{"formula": "(101) surface of α-cristobalite SiO2 with 4.9 Q³ silanols/nm²", "case": "band of the symmetric N-C stretch of CH3 bonded to N (3 modes per cell) at the reacting site after the step Hf-O-H* + Zr(NMe2)4 → Hf-O-Zr(NMe2)3* + HNMe2 (earlier: HfCl4 binds at O-H and loses Cl as HCl, then H2O replaces the grafted group's Cl with OH, releasing HCl (three times)), in-plane cell area of 1.6 nm²", "xc": "r2SCAN+rVV10", "remark": "not checked against measurements; the product may have lower forms", "infrared intensity (per cell, field normal to the surface) [km/mol]": 120}